In3AlGa2S3Se3 (Cm), sheet, 3 layers by PBE+D3(BJ) → cleavage energy E_cl 0.33 J/m^2
TeCrO6 (Pm), sheet, 2 layers by MACE-MPA-0+D3(BJ) (machine-learned potential) → cleavage energy E_cl 0.22 J/m^2